Relaxed structures from a DFT study of P on In's site near the interface of Al2O3 on In-terminated InP(001)

They can include metastable forms and reference structures, such as a clean host or a free molecule. Learned potentials proposed many of the starting structures, and made any amorphous part.

A periodic cell (Al116H4In111O196P97, charge -1, net moment 1 μB), relaxed in HSE06:
524
Lattice="11.8136 11.8136 0 -11.8136 11.8136 0 0.3338 0.4991 31.6408" pbc="T T T"
In -5.408 5.596 0.048
O -4.249 10.598 0.019
O 7.574 10.602 0.012
In -11.406 11.948 0.018
In -5.395 17.453 0.041
In 0.42 11.919 0.05
In -0.189 6.203 0.194
In -2.841 14.856 0.207
In -0.248 18.028 0.193
In -2.799 3.068 0.275
In 2.714 3.255 0.257
In 2.708 15.057 0.252
In -5.82 11.871 0.363
In 6.005 11.876 0.371
In -2.968 9.12 0.65
In 8.842 9.144 0.697
In -8.925 9.109 0.899
In 2.913 9.129 0.958
P 4.488 4.691 1.571
P 4.481 16.481 1.579
P -4.513 7.411 1.726
P -1.296 10.691 1.744
P -4.43 13.537 1.692
P 7.398 13.54 1.707
P -1.529 16.434 1.729
P 1.48 1.656 1.809
P -1.488 4.644 1.763
P 1.404 7.417 1.85
P 7.3 7.428 1.751
P 10.532 10.708 1.756
P 1.48 13.47 1.817
P 1.384 19.226 1.829
P -7.315 10.626 1.994
P 4.521 10.658 2.029
In 0.001 3.149 3.227
In 3.073 6.064 3.233
In -0.022 9.097 3.243
In -2.878 12.051 3.174
In 8.946 12.056 3.194
In -5.935 15.033 3.156
In -0.018 14.969 3.205
In 5.884 15.028 3.17
In 3.06 17.878 3.22
In -0.018 20.913 3.247
In -2.982 6.079 3.258
In -5.862 8.963 3.288
In 5.96 8.976 3.312
In -2.985 17.886 3.255
In -8.885 12.098 3.371
In 2.931 12.115 3.389
P -4.449 4.615 4.738
P 1.537 4.609 4.689
P -1.473 7.575 4.704
P -4.358 10.531 4.66
P 7.468 10.539 4.677
P -1.487 13.535 4.732
P -7.322 13.553 4.736
P -4.456 16.427 4.733
P 1.525 16.421 4.674
P -1.474 19.386 4.698
P -1.477 1.723 4.751
P -7.394 7.577 4.767
P 4.427 7.583 4.774
P -10.325 10.525 4.769
P 1.487 10.528 4.761
P 4.497 13.56 4.753
In 0.049 17.926 6.15
In 0.003 0.22 6.208
In -2.95 3.175 6.23
In 2.987 3.174 6.224
In -5.886 6.11 6.224
In 0.051 6.113 6.159
In 5.931 6.112 6.227
In -2.917 9.075 6.189
In 2.967 9.083 6.241
In 8.901 9.069 6.196
In -5.846 12.011 6.159
In 0.001 12.042 6.191
In 5.972 12.013 6.17
In -2.954 14.987 6.217
In 2.981 14.996 6.218
In -8.848 9.076 6.251
P 1.5 1.693 7.681
P -1.438 4.66 7.667
P 4.45 4.652 7.703
P -4.401 7.611 7.673
P 1.491 7.592 7.685
P 7.41 7.613 7.679
P 10.353 10.548 7.689
P -7.341 10.57 7.674
P -1.458 10.556 7.674
P 4.475 10.567 7.671
P -4.412 13.494 7.687
P 1.5 13.509 7.671
P 7.406 13.489 7.699
P -1.446 16.479 7.654
P 4.45 16.459 7.705
P 1.483 19.392 7.692
In -2.903 6.149 9.149
In 2.989 12.041 9.15
In 0.027 15.003 9.138
In -2.911 17.957 9.15
In 0.031 3.182 9.162
In 2.979 6.134 9.17
In -5.873 9.089 9.157
In 0.017 9.085 9.153
In 5.931 9.085 9.165
In -8.826 12.045 9.162
In -2.918 12.034 9.161
In 8.888 12.023 9.183
In -5.876 14.991 9.167
In 5.936 14.983 9.173
In 2.974 17.929 9.173
In -0.001 20.875 9.166
P -4.382 4.668 10.62
P 1.485 4.686 10.643
P 4.468 7.597 10.642
P -4.394 10.562 10.636
P 1.488 10.578 10.617
P -7.367 13.542 10.644
P -1.437 13.529 10.62
P 4.454 13.513 10.648
P 10.375 13.509 10.64
P -4.393 16.494 10.625
P 4.471 19.401 10.624
P 1.487 22.364 10.61
P -1.435 7.611 10.65
P 7.405 10.548 10.658
P 1.487 16.468 10.652
P -1.469 19.418 10.679
In -2.885 3.221 12.104
In 2.981 3.24 12.118
In -2.907 9.097 12.117
In 2.937 9.062 12.071
In 11.835 12.01 12.123
In -5.854 12.075 12.091
In 0.035 12.067 12.121
In 5.958 12.06 12.13
In -2.905 15.022 12.086
In 2.966 14.984 12.12
In 5.975 17.96 12.122
In 2.952 20.864 12.056
In 5.961 6.142 12.152
In 0.038 6.155 12.171
In 8.832 9.054 12.172
In 0.022 17.942 12.153
P 1.493 1.731 13.536
P -7.37 10.537 13.462
P 4.431 10.531 13.501
P -1.423 4.654 13.638
P 4.446 4.716 13.618
P -4.34 7.6 13.612
P 1.493 7.667 13.641
P 10.325 10.542 13.609
P -1.471 10.619 13.587
P 1.499 13.536 13.64
P -4.391 13.587 13.554
P 7.454 13.573 13.566
P -1.442 16.45 13.631
P 4.473 16.463 13.565
P 1.507 19.436 13.618
P 7.391 7.593 13.723
In -8.793 12.057 14.906
In -5.847 9.167 14.951
In 3.039 12.011 15.004
In 2.998 17.916 15.043
In 0.097 3.193 15.116
In 2.992 6.212 15.148
In -0.068 9.112 15.101
In 5.813 9.128 15.107
In -2.945 12.117 15.056
In 8.905 12.101 15.074
In -5.903 15.011 15.062
In 5.947 15.009 15.059
In -0.055 20.843 15.101
In -2.825 6.168 15.161
In 0.012 15 15.165
In -2.913 17.862 15.174
P 7.263 10.738 16.449
P -7.192 13.288 16.439
P 4.599 19.39 16.433
P 1.383 22.56 16.369
P -4.596 10.792 16.461
P 4.675 13.291 16.456
P 1.587 4.674 16.552
P 1.427 10.707 16.565
P -1.455 13.482 16.644
P 10.395 13.503 16.637
P -4.438 16.392 16.645
P 7.441 16.439 16.589
P 1.567 16.48 16.592
P -1.326 7.594 16.692
P 4.304 7.8 16.734
P -1.324 19.237 16.701
In 2.943 20.921 17.416
In 8.802 9.077 17.502
In -3.054 9.155 17.527
In -8.78 14.767 17.642
P 2.657 9.247 17.707
In 3.049 14.711 17.667
In 6.202 6.499 17.928
In -5.496 6.429 17.969
In -0.571 5.082 18.141
In -3.04 14.818 18.142
In 8.75 14.788 18.126
In 0.298 0.473 18.164
In 0.217 12.303 18.221
O 1.574 8.271 18.258
In 6.087 12.1 18.431
In -5.797 12.18 18.435
In 0.452 17.96 18.429
O 1.489 19.733 18.351
O -4.545 8.106 18.615
O 7.312 8.09 18.613
O 1.508 2.025 18.804
O 1.515 13.812 18.815
O 3.268 10.028 18.88
O -4.061 13.204 19.138
O 7.749 13.129 19.155
O -7.381 15.089 19.157
O 4.405 15.118 19.186
O -9.141 10.113 19.284
O 8.704 10.183 19.322
H -2.215 15.832 19.276
O -3.262 10.221 19.402
H -2.75 3.817 19.589
O 3.479 5.992 19.635
O -7.506 12.472 19.75
O 4.34 12.476 19.731
O 3.395 17.809 19.712
Al 1.318 20.783 19.732
Al 0.796 8.266 19.825
O -6.228 10.216 19.826
Al -4.733 9.281 19.934
Al 7.237 9.267 19.937
O 5.806 10.303 19.906
O 0.712 16.395 19.899
O 0.72 4.557 19.953
Al 4.649 4.787 19.97
O -0.67 9.197 20
Al 4.587 16.618 20.024
O -5.68 17.586 19.951
O 6.06 17.627 19.985
O -0.371 21.143 20.019
O -0.291 11.669 20.13
O 11.531 11.777 20.087
Al 1.129 2.89 20.283
Al 10.119 10.63 20.322
Al -7.866 10.826 20.307
Al 4.126 10.814 20.265
Al 1.136 14.724 20.26
Al -1.807 10.647 20.352
O -0.114 18.736 20.618
Al -7.447 14.017 20.739
Al 4.366 14.011 20.748
O -0.042 7.03 20.803
O 2.232 8.311 20.915
Al -3.867 13.206 20.949
O -0.434 2.451 21.01
Al 7.947 13.213 20.951
O -0.407 14.24 20.979
Al 3.144 6.815 21.078
O -5.577 13.95 21.128
O 6.233 13.981 21.141
O 2.244 20.124 21.099
Al 3.085 18.619 21.18
O 2.612 2.908 21.256
O 9.508 12.238 21.329
O -2.302 12.268 21.324
O 2.595 14.743 21.272
Al 0.491 5.487 21.379
O -4.697 8.233 21.424
O 7.198 8.192 21.397
Al 0.445 17.298 21.376
Al 6.235 6.679 21.497
Al -0.86 20.128 21.496
Al -5.64 6.701 21.553
Al -1.009 8.395 21.637
O -7.038 15.814 21.574
O 4.752 15.825 21.618
O -2.257 21.335 21.611
O -3.295 14.854 21.678
O -2.355 9.665 21.771
O 3.149 10.62 21.821
Al -0.462 12.579 21.786
Al 11.343 12.597 21.77
O 8.511 14.847 21.759
O -8.688 10.654 21.961
Al -1.569 3.262 22.136
O 2.162 5.673 22.098
O 4.575 6.952 22.101
O -4.521 11.917 22.133
Al -1.564 15.04 22.101
Al -5.13 15.46 22.108
Al 6.684 15.471 22.131
O 2.091 17.457 22.14
O 7.298 11.966 22.171
O 4.533 18.764 22.192
O -7.551 12.945 22.34
O 4.263 12.908 22.33
O -0.901 4.915 22.357
O -0.889 16.669 22.371
Al 2.127 9.248 22.458
O -10.614 12.737 22.535
O 1.218 12.69 22.535
O -4.876 17.229 22.541
Al 3.082 4.085 22.574
O 0.315 9.096 22.646
Al 3.072 15.914 22.623
O 6.932 17.245 22.553
Al 2.113 21.082 22.594
O -2.071 7.404 22.686
O -1.956 19.177 22.656
Al -3.343 20.365 22.705
O 0.306 20.86 22.686
Al -3.48 8.6 22.78
Al -5.873 12.859 22.787
Al 5.935 12.891 22.807
Al -2.887 11.443 23.008
Al 8.92 11.526 23.022
Al -9.004 12.14 22.986
Al 2.821 12.071 22.976
O -0.992 11.467 23.224
O 10.809 11.486 23.211
O -0.85 14.109 23.432
O -0.865 2.342 23.471
Al -1.554 6.017 23.627
O -5.319 14.463 23.557
O 6.464 14.496 23.587
Al -1.537 17.793 23.626
O 1.587 3.758 23.735
O 2.852 8.117 23.663
O 4.154 4.792 23.829
O 1.617 15.537 23.802
O 2.815 19.946 23.787
Al 0.995 2.064 23.942
Al 3.808 6.592 23.887
O 8.53 9.97 23.878
Al 1.025 13.843 23.938
O 4.145 16.662 23.877
O -3.393 9.973 23.983
Al -0.011 10.267 23.967
Al 3.794 18.459 24.022
Al -0.092 22.045 23.957
O -4.32 7.684 24.104
O 1.839 10.385 24.116
O -3.006 12.892 24.143
O -4.221 19.505 24.066
Al -4.463 5.958 24.218
O 8.789 12.931 24.184
Al -4.49 17.786 24.207
O 1.733 22.217 24.177
O -2.842 5.155 24.44
O -2.853 16.968 24.433
O -9.068 13.109 24.511
O 2.767 13.064 24.506
O -0.096 6.389 24.56
O -5.687 12.221 24.557
O 6.11 12.261 24.572
O -0.091 18.148 24.593
Al 1.173 5.122 24.848
Al -4.504 13.521 24.773
Al 7.284 13.564 24.807
O 5.235 6.832 24.908
Al 1.18 16.898 24.914
Al 2.421 8.998 25.138
Al -1.55 13.438 25.082
Al 10.263 13.462 25.101
O 5.129 18.7 25.132
Al 2.331 20.886 25.204
Al 8.173 8.952 25.326
O 0.228 1.446 25.415
O 2.617 5.964 25.351
Al -3.747 8.922 25.412
O -0.798 9.579 25.383
O 0.231 13.233 25.398
Al -6.796 16.561 25.38
O -5.029 16.618 25.416
Al 5.004 16.601 25.435
O 6.783 16.644 25.439
O -0.834 21.38 25.404
O 2.61 17.746 25.46
O 6.352 9.595 25.637
O -2.376 7.575 25.78
O -5.526 9.565 25.807
O -2.357 19.379 25.781
Al -3.31 4.114 25.924
Al -0.436 7.797 25.859
Al -3.317 15.914 25.899
Al -0.454 19.575 25.858
O -1.633 3.318 25.977
Al -5.825 11.284 26.042
Al 6 11.279 26.024
Al 3.638 13.331 26.031
Al -8.189 13.354 26.031
O -1.626 15.119 25.969
Al 5.41 8.171 26.072
O -7.285 14.94 26.11
O 4.536 14.931 26.122
O -4.031 14.29 26.231
O 1.279 8.36 26.29
O 3.741 8.833 26.266
O -8.186 9.022 26.323
O 7.772 14.312 26.279
O 1.225 20.141 26.331
O 1.016 4.341 26.442
Al -6.542 8.203 26.365
O -2.105 12.264 26.494
O 9.714 12.264 26.494
O 1.015 16.131 26.515
O 4.512 11.918 26.714
O -7.293 11.974 26.716
O 8.63 9.692 26.936
Al -1.517 10.514 26.875
Al 10.292 10.509 26.895
Al 0.704 1.024 27.021
O -3.163 9.685 26.976
Al 0.71 12.84 27.009
Al 2.627 5.159 27.098
O 4.511 5.452 27.052
Al -0.418 3.623 27.239
O -0.648 6.562 27.181
O 0.248 11.21 27.222
Al 2.635 16.962 27.182
O 4.543 17.218 27.151
O -0.65 18.345 27.198
Al -2.41 18.406 27.244
O 0.243 23.021 27.237
Al -2.413 6.615 27.256
O 6.619 7.533 27.296
O -9.477 13.37 27.288
O 2.344 13.356 27.286
Al -0.445 15.427 27.265
O -5.048 7.484 27.358
O -4.951 12.087 27.398
O 6.859 12.086 27.379
O -3.123 16.827 27.438
O -3.082 5.01 27.465
Al 8.394 13.017 27.57
Al -3.428 13.051 27.585
Al 2.638 8.194 27.683
Al 2.58 20.047 27.673
Al 4.813 15.527 27.888
Al -7.023 15.577 27.864
O -0.329 2.036 28.057
O 2.01 6.522 28.062
O -0.342 13.825 28.06
O 2.034 18.354 28.15
O 4.416 19.65 28.196
Al 5.594 6.392 28.29
Al 7.841 8.772 28.314
Al 5.735 18.111 28.278
O 3.05 3.903 28.355
Al -3.898 8.755 28.364
O -0.88 9.36 28.373
O 3.066 15.684 28.405
O -0.922 21.202 28.403
Al 0.372 6.163 28.528
O 4.263 7.76 28.452
Al 5.32 12.304 28.492
Al -6.486 12.359 28.487
O -6.977 14.029 28.613
O 4.837 13.976 28.609
O 6.293 16.382 28.594
O -5.612 16.482 28.602
Al 0.365 17.963 28.554
O 8.798 14.422 28.747
O -3.176 14.465 28.731
O -2.855 19.2 28.697
O -0.12 4.479 28.809
O -2.788 7.373 28.756
O 2.038 9.602 28.793
Al 0.428 10.418 28.757
O -0.139 16.277 28.838
O 1.991 21.423 28.805
Al 0.381 22.265 28.798
Al 3.017 13.825 28.926
Al -8.797 13.857 28.914
Al -3.902 16.038 28.907
Al 8.004 15.985 28.929
O -5.295 9.677 29.039
O 6.442 9.732 28.959
O 9.048 12.026 29.026
O -2.748 12.055 29.044
O -8.155 12.038 29.275
O 3.648 12.016 29.287
Al -1.32 13.051 29.395
Al 10.404 13.154 29.373
Al -6.532 8.576 29.583
Al 5.267 8.617 29.629
Al -1.567 8.332 29.717
Al -1.646 20.148 29.701
O -0.115 7.137 29.823
O 8.708 9.463 29.837
O -0.197 18.93 29.824
O -3.012 9.491 29.871
Al -8.785 10.578 29.895
Al 3.033 10.563 29.934
Al -4.017 11.005 29.87
Al 7.781 11.002 29.864
O -0.11 11.741 29.864
O -0.164 23.616 29.864
O -5.873 6.971 29.988
O 6.058 7.065 29.984
O -5.464 12.149 29.955
O 6.354 12.16 29.962
O 1.709 2.207 30.127
O 1.697 13.989 30.134
Al 0.511 3.506 30.175
Al 0.504 15.295 30.19
O -3.691 4.745 30.646
O -7.667 9.389 30.599
O -3.722 16.588 30.632
O -0.968 2.532 30.739
O 4.195 9.456 30.688
O -0.975 14.296 30.726
H -7.575 14.816 30.868
H 4.237 14.784 30.88
O 1.25 4.729 31.223
O 1.243 16.524 31.228
O -9.738 10.875 31.333
O 2.078 10.854 31.37
O -1.317 8.285 31.5
O -1.363 20.13 31.48
